Calculated properties

formula	symmetry	case	theory	cell volume per atom [Å³/atom]
Mg2ZnN2	I4/mmm	-2.4% biaxial strain in the (100) plane	DFT-r2SCAN	11
Rh3AsP	I212121, No. 24	+0.8% biaxial strain parallel to (100)	DFT-r2SCAN	15
ScAlN2	R3m	+2% uniaxial strain along [0001]	PET-MAD-S 1.6 (machine-learned potential)	13
AgGeP	R3m, No. 160	-	DFT-PBEsol	22